DFT results

Q: What does r²SCAN+rVV10 give for the reaction Hf(NMe2)3* → Hf(NMe2)2* + NMe2* (further dissociation; following Hf(NMe2)4 → Hf(NMe2)3* + NMe2*; the grafted Hf is bonded to one N of the surface) on bare cubic TaN(100), distorted (A = 1.54 nm² per surface cell) (remark: its electronic state is in doubt; the ideal slab's distortion is peculiar to this cell)?
A: The Bader charge of the reacting Ta atom at the transition state is 1.84 e, the Bader charge of the reacting Hf atom at the transition state is 1.73 e and the Bader charge of the reacting N atom at the transition state is -1.23 e.